[r²SCAN + SOC] C13H18N4O2S (P-1): spin splitting ΔEVB = 0.00 meV, valence-band spin-splitting coefficient α = 0.00 eV Å, conduction-band spin splitting = 0.00 meV, linear spin-splitting coefficient of the conduction band = 0.00 eV Å
[r²SCAN + SOC] Ta4OTe9I4 (C2/c): spin splitting ΔEVB = 0.00 meV, valence-band spin-splitting coefficient α = 0.00 eV Å, conduction-band spin splitting = 0.00 meV, linear spin-splitting coefficient of the conduction band = 0.00 eV Å
[r²SCAN + SOC] Bi3ReO8 (I213): spin splitting ΔEVB = 0.00 meV, valence-band spin-splitting coefficient α = 0.07 eV Å, conduction-band spin splitting = 19 meV
[r²SCAN + SOC] monoclinic Ag2CO3: spin splitting ΔEVB = 0.00 meV, valence-band spin-splitting coefficient α = 0.00 eV Å, conduction-band spin splitting = 0.00 meV, linear spin-splitting coefficient of the conduction band = 0.00 eV Å
[r²SCAN + SOC] K5PPo (P4/mmm): spin splitting ΔEVB = 0.00 meV, valence-band spin-splitting coefficient α = 0.00 eV Å, conduction-band spin splitting = 0.00 meV, linear spin-splitting coefficient of the conduction band = 0.00 eV Å
[r²SCAN + SOC] BiNbO4 (Pnna): spin splitting ΔEVB = 0.00 meV, valence-band spin-splitting coefficient α = 0.00 eV Å, conduction-band spin splitting = 0.00 meV, linear spin-splitting coefficient of the conduction band = 0.00 eV Å
[r²SCAN + SOC] C23H38N2O (C2): spin splitting ΔEVB = 0.00 meV, conduction-band spin splitting = 0.00 meV
[r²SCAN + SOC] Bi3InSe6 (Cmc21): spin splitting ΔEVB = 35 meV, conduction-band spin splitting = 190 meV, linear spin-splitting coefficient of the conduction band = 1.5 eV Å
[r²SCAN + SOC] ScAsO4·H2O (P-1): spin splitting ΔEVB = 0.00 meV, valence-band spin-splitting coefficient α = 0.00 eV Å, conduction-band spin splitting = 0.00 meV, linear spin-splitting coefficient of the conduction band = 0.00 eV Å
[r²SCAN + SOC] K2Zr6O13 (C2/m): spin splitting ΔEVB = 0.00 meV, valence-band spin-splitting coefficient α = 0.00 eV Å, conduction-band spin splitting = 0.00 meV, linear spin-splitting coefficient of the conduction band = 0.00 eV Å
[r²SCAN + SOC] Pb2O(OH)I (C2/m): spin splitting ΔEVB = 0.00 meV, valence-band spin-splitting coefficient α = 0.00 eV Å, conduction-band spin splitting = 0.00 meV, linear spin-splitting coefficient of the conduction band = 0.00 eV Å
[r²SCAN + SOC] C16H28Cu4I4N4O2S2 (P-1): spin splitting ΔEVB = 0.00 meV, valence-band spin-splitting coefficient α = 0.00 eV Å, conduction-band spin splitting = 0.00 meV, linear spin-splitting coefficient of the conduction band = 0.00 eV Å